The reaction O-H* + MoF6 → O-MoF5* + HF at a full inhibitor layer of acetic acid (bound by AcOH + OH* → C2H3O2* + H2O; 5.4 per nm²) on a-Al₂O₃ (7.2 OH/nm²) (slab cell with a surface area of 1.11 nm²) was studied in r2SCAN+rVV10 (remark: not checked against measurements; from a constrained structure, not a true saddle; one patch of a glass that a learned potential made; the constraint may raise the top; the inhibitors move aside, over an unknown barrier; the reference layer relaxed to a lower form; the slab has a lower form; the true top may be higher), where its shift of the transition-state energy by the inhibitor (inhibited less uninhibited surface, each at its best site) equals 2.93 eV.

Within HSE06-D3(BJ)//r2SCAN+rVV10, the reaction Ru(tmm)(CO)3 → Ru(tmm)(CO)2* + CO (Ru(tmm)(CO)3 = tricarbonyl(trimethylenemethane)ruthenium) at a full inhibitor layer of 3-hexyne (bound by hexyne + H* → C6H11*; 2.7 per nm²) on native oxide of molybdenum, modeled as amorphous MoO₃ with 4.1 OH per nm² (slab cell with a surface area of 1.46 nm²) (remark: not checked against measurements; an unconfirmed saddle; one patch of a glass that a learned potential made) is found to have a shift of the transition-state energy by the inhibitor (inhibited less uninhibited surface, each at its best site) of 0.54 eV.